crystal; space group; case; theory; remark; result
Ru segregated to the coincidence interface between Mo(110) and Ti(0001); -; lowest-energy interstitial configuration, solute areal density 1/(1.05 nm²), 15-to-14 surface-cell match at 0.4° rotation, Ti strained 1.4% and -0.6% to fit; r²SCAN; "not checked against measurements; an idealized interface, with no sites tried inside the Ti; the partner has distorted; may depend strongly on the coverage"; energy of the segregated solute minus that of the solute on a substitutional site in bulk Mo -2.52 eV
monoclinic hafnium oxide; No. 14; interstitial lithium atom neighboring yttrium at the hafnium position (Li_i–Y_Hf), charge +1, spin 1/2, about C1 symmetry, nucleus: Li with 5 O at 1.80 to 2.19 Å and 3 Hf at 2.43 to 2.81 Å, part of the defect, 5.15 Å from the atom with the most spin; DD-PBE0 on HSE06 geometries; a lower, rearranged state exists; "a_iso(⁷Li) -0.03 MHz; anisotropic ⁷Li hyperfine constant b (A∥ = a + 2b) 0.20 MHz; quadrupole coupling constant χ(⁷Li) 0.23 MHz; spin density integrated over the atom's Voronoi cell 0.000 electrons"
beta-gallium oxide; No. 12; gallium vacancy neighboring calcium at the gallium position (V_Ga–Ca_Ga), charge -1, spin 1/2, on the Ga site with 4 O at a mean 1.84 Å and the Ga site with 6 O at a mean 2.00 Å, about C1 symmetry, nucleus: O with 1 O at 1.30 Å and 1 Ga at 1.97 Å, 1.3 Å from the atom with the most spin; r2SCAN on HSE06 geometries; in a test radical the isotropic part was over 25% off the all-electron value; "¹⁷O Fermi contact term -64.7 MHz; ¹⁷O anisotropic hfi parameter (A∥ − a)/2 -80.8 MHz"
wurtzite GaN; P63mc; Be on Ga's site next to Zn on Ga's site, in its lowest form at each charge; DD-r2SCAN; not checked against measurements; "charge-state -1 relaxation volume, Fermi level pinned to the valence band edge -4.0 Å^3; relaxation volume for q = -1, E_F at the CBM -10.0 Å^3; ∂E^f/∂ε_biax, (001) plane, tensile ε > 0, q = -1, E_F = VBM 121 meV/%; strain sensitivity of the defect formation energy under [100] uniaxial tensile stress, signed minimum over orientations (q = -1, Fermi level at VBM) 21 meV/%; strain coefficient of the formation energy (tension positive) for uniaxial loading along [100] with free lateral relaxation, most positive over orientations, charge -1, Fermi level at E_V 50 meV/%"
the reaction Co(acac)2(g) → Co(s) + 3 C2H4(g) + 4 CO(g) + H2(g); -; acac: acetylacetonate; rev-vdW-DF2; this method missed its lab check, putting depositions too far uphill; "ΔE_elec of reaction 6.69 eV; reaction free energy at 200 °C with each gas at 1 bar 0.77 eV; reaction free energy at 300 °C with each gas at 1 bar -0.32 eV; reaction free energy at 400 °C with each gas at 1 bar -1.39 eV"
amorphous indium gallium oxide with an atomic In:Ga ratio of 3:1; -; "In atom (bonded to 5 O; to 6 O without the defect; 3.80 Å from the defect) at interstitial H (charge -1; as a hydroxyl; nearest metals Ga at 2.3 Å, Ga at 2.4 Å, In at 2.8 Å, In at 3.0 Å and In at 3.1 Å)"; LAK on r2SCAN geometries; "such values missed their lab check, which had only other elements; a learned potential made the glass; it may ionize in a larger cell; metals trap two of the electrons, and in HSE06 such forms are almost never as stable as charge +1"; indium-115 quadrupolar coupling C_Q 272 MHz
amorphous In-Ga-Zn-O (In:Ga:Zn = 3:2:1); -; "O atom (bonded to 1 In, 1 Ga and 1 Zn; 3.33 Å from the defect) at an O vacancy holding one H (charge -1; as H on metal; the missing O was bonded to 1 In, 2 Ga and 1 Zn; nearest metals Ga at 1.8 Å, Ga at 2.2 Å, In at 2.5 Å, Ga at 3.0 Å and Zn at 3.2 Å)"; HSE06 on r2SCAN geometries; "such values missed their lab check; a learned potential made the glass; it may ionize in a larger cell; metals trap two of the electrons, and in HSE06 such forms are almost never as stable as charge +1; includes a lasting rearrangement of the glass; the sign means little, as η is near 1"; nuclear quadrupole coupling constant C_Q of ¹⁷O -4.78 MHz
MoN (molybdenum mononitride); No. 62; O at a vacancy trap on the N sublattice, O neighbouring 6 Mo and 3 N, vacancy creation included, O from H2O precursor giving off H2, N removed to its elemental phase; r²SCAN; "not checked against measurements; the defect's cell may have distorted, which slightly raises its energy"; "heat of solution without zero-point correction 1.03 eV; dissolution energy including zero-point vibrational energy 0.80 eV"
Si (silicon); -; aluminum on a lattice site neighboring aluminum on a lattice site (Al_Si–Al_Si), net magnetization 0 μB (q = 0), 1 μB (q = -1); HSE; such energies were too low in their lab check; "vertical transition energy for radiative electron capture, initial charge state 0 0.35 eV; E_opt (vertical), electron photoionization to the conduction band from charge -1 0.87 eV; vertical optical emission energy, defect to valence band, charge -1 before capture 0.27 eV; Franck-Condon photoionization energy for hole release from charge 0 0.79 eV"
amorphous In-Ga-Zn oxide (In:Ga:Zn = 4:2:3); -; "In atom (bonded to 6 O; 3.71 Å from the defect) at an O vacancy with one H 3.5 Å away (charge -1; as H on metal; the missing O was bonded to 3 In and 1 Zn; the metals nearest to the vacant site are In at 1.9 Å, In at 2.2 Å, In at 2.2 Å, In at 2.4 Å and Zn at 2.9 Å)"; r²SCAN; "not checked against measurements; a learned potential made the glass; it may ionize in a larger cell; metals trap two of the electrons, and in HSE06 such forms are almost never as stable as charge +1; without the cell's charged background, about 0.2 eV higher per unit of positive charge; with the core hole its sign may differ"; "In 1s binding energy shift in the initial-state approximation, relative to the In mean in the pristine film -0.35 eV; initial-state indium 1s core-electron binding energy minus that of the same atom without the defect 0.00 eV"
HF2⁻ attack on SiH(SiH3)(OH)-H (a cluster representing silicon) with Si–H cleavage in water; -; extra explicit waters: 3, etchant: 1 M, mechanism: associative; PBE0-D3(BJ)/SMD//B3LYP-D4; "this method missed its lab check; the change with temperature is unreliable"; common logarithm of the transition-state theory (TST) rate per bond per second in 1 molar etchant at 80 °C 2.8
surface reaction MoO2F2_ads → MoO2F_ads + F_ads on Mo(110) with 23.2 × 10¹⁴ cm⁻² of preadsorbed B; -; simulation cell of 1.12 nm² in the surface plane; harmonic transition-state theory on r2SCAN+rVV10//rev-vdW-DF2; "the same calculation in rev-vdW-DF2 missed its lab check on clean surfaces' barriers; the barrier may be far too high, as the path may not begin at the reactant's lowest pose; the barrier may be far too high, as the top wasn't joined to the reactant; no saddle, as the path falls straight to the products; may be too fast, as any rise to the separated fragments isn't counted"; "lg(k_fwd/s⁻¹) at 200 °C 8.7; lg(k_fwd/s⁻¹) at 300 °C 9.4; log10 of the reactive sticking coefficient at 300 °C 0.0"